DFT results

| compound | symmetry | case | functional | remark | energy of formation [eV] |
|---|---|---|---|---|---|
| kingstonite (Rh<sub>3</sub>S<sub>4</sub>) | - | neutral Rh-on-S antisite defect (site 2 of 4), 42-atom cell, S-rich | vdW-DF-C09 | doubtful: it includes the strain energy of another functional's geometry | 6.1 |
| ordered In<sub>0.25</sub>Ga<sub>0.75</sub>N | I-42m | neutral missing N atom, 32-atom cell, from the pure elements | HSE06 | doubtful: it includes the strain energy of another functional's geometry | 3.2 |
| In<sub>7</sub>P<sub>5</sub>Sb<sub>2</sub> | P1 | neutral P-on-Sb antisite defect (site 1 of 2), 28-atom cell, from the pure elements | PET-MAD-S 1.6 (machine-learned potential) | - | -0.3 |
| Ni2B | Pnma | neutral O interstitial, 24-atom cell, Ni-rich | PBEsol | - | 1.0 |
| ordered SnS<sub>1.25</sub>Te<sub>0.75</sub> | P3m1 | neutral interstitial S, 36-atom cell, from the pure elements | r²SCAN+D3(BJ) | - | 0.3 |
| TaMo3S7Te | P3m1 | neutral S vacancy (site 1 of 7), 36-atom cell, from the pure elements | rVV10 | - | 3.2 |
| Ru<sub>2</sub>InSn | P4/mmm | neutral missing In atom, 32-atom cell, from the pure elements | r²SCAN | doubtful | 3.0 |
| Pb<sub>7</sub>S<sub>3</sub>Se<sub>4</sub> | C2/m | neutral missing S atom (site 2 of 2), 28-atom cell, from the pure elements | LDA | - | 2.3 |